Simulation summary

1. β-Si<sub>3</sub>N<sub>4</sub>(0001) surface with 6.0 NH<sub>2</sub> and 6.0 NH groups per nm², etch step (*N)2Si(OH)2 + H2O(g) → (*N)Si(OH)3 + *NH (H2O breaking the Si-N back bond; once the site has reacted with 1 H2O; the site also has a dative bond to *NH2), 1.50 nm² cell: RPBE//r2SCAN+rVV10 (remark: r2SCAN+rVV10 missed its lab check on barriers; a higher saddle may lie on the way; a lower path may exist; other bonds change too) reverse barrier 2.46 eV
2. the aqueous cleavage of the Si-C bond of Si(OH)3-CH3 (a cluster model of a low-k organosilicate) by F⁻, 3 further explicit waters, etchant at 1 mol/L, associative path: DLPNO-CCSD(T)/CBS//B3LYP-D4 plus ωB97M-V/SMD solvation (remark: this method missed its lab check) Gibbs energy of the reactant complex relative to the separated reactants (25 °C) 6.9 kJ/mol, Gibbs energy of the first transition state relative to the separated reactants (Si-F forms, 25 °C) 59.9 kJ/mol, Gibbs energy of the intermediate relative to the separated reactants (adduct, 25 °C) 48.8 kJ/mol, Gibbs energy of the second transition state relative to the separated reactants (Si-C breaks and H transfer, 25 °C) 160.3 kJ/mol, Gibbs energy of the product complex relative to the separated reactants (25 °C) -64.4 kJ/mol
3. wurtzite GaN with 12.5% Zn on the cation sublattice compensated by V_N on 4.17% of N sites, stress-free, one quasi-random Ga42Zn6N46 cell: r2SCAN+rVV10 density 5.960 g/cm³, effective polar phonon frequency (perpendicular to c) 548 cm-1, effective polar phonon frequency (along c) 524 cm-1
4. elementary step CH<sub>2</sub>CHCHCH* → CHCHCHCH* + H* on Si-terminated MoSi<sub>2</sub>(10-11) (hexagonal phase): rev-vdW-DF2 (remark: the barrier may be far too high, as the path may not begin at the reactant's lowest pose) C-H distance in the transition state (breaking bond) 1.48 Å, magnitude of the transition state's imaginary frequency (rigid slab) 777 cm-1, net Bader charge on the adsorbate in the transition state -2.66 e, zero-point correction to the forward barrier -0.15 eV